First-principles data

S on O's site next to Ti on Hf's site in monoclinic HfO2 (P21/c) was studied in r2SCAN meta-GGA, where its E$_b$ (S$_{\mathrm{O}}^{4+}$ + Ti$_{\mathrm{Hf}}^{0}$ ⇌ (S$_{\mathrm{O}}$-Ti$_{\mathrm{Hf}}$)$^{4+}$, energy cost of separating the pair) equals 1.47 eV, its E$_b$ (S$_{\mathrm{O}}^{2+}$ + Ti$_{\mathrm{Hf}}^{0}$ ⇌ (S$_{\mathrm{O}}$-Ti$_{\mathrm{Hf}}$)$^{2+}$, energy cost of separating the pair) equals 0.73 eV, its E$_b$ (S$_{\mathrm{O}}^{0}$ + Ti$_{\mathrm{Hf}}^{0}$ ⇌ (S$_{\mathrm{O}}$-Ti$_{\mathrm{Hf}}$)$^{0}$, energy cost of separating the pair) equals 0.67 eV, its E$_b$ (S$_{\mathrm{O}}^{0}$ + Ti$_{\mathrm{Hf}}^{-}$ ⇌ (S$_{\mathrm{O}}$-Ti$_{\mathrm{Hf}}$)$^{-}$, energy cost of separating the pair) equals 0.65 eV and its E$_b$ (S$_{\mathrm{O}}^{0}$ + Ti$_{\mathrm{Hf}}^{2-}$ ⇌ (S$_{\mathrm{O}}$-Ti$_{\mathrm{Hf}}$)$^{2-}$, energy cost of separating the pair) equals 0.75 eV.